First-principles data

V_O–2H complex near the interface of a-SiO2 on a-InGaZnO4, 1.3 angstroms inside the InGaZnO4 (amorphous) from interface 1; HSE (remark: one site in one model; a lower structure may be missing; not checked against measurements); binding energy (positive if bound) relative to 2 separate atoms of interstitial H 6.0 Å into the amorphous InGaZnO4 (Fermi level at the CBM of amorphous InGaZnO4) -0.25 eV